{"compound": "ScNiAlO4", "space_group": "Imma", "system": "neutral Al vacancy defect, 28-site supercell", "method": "PBEsol", "remark": "not the ground state", "net spin magnetization integrated over the cell [μB]": 5, "maximum site-projected spin moment [μB]": 0.981}
{"compound": "Pd4Cu3Ga2", "space_group": "P-3m1", "system": "(10-10) surface, 14.5 Å film", "method": "HISS", "remark": "doubtful: it includes the strain energy of another functional's geometry", "surface energy γ [J m-2]": 1.60}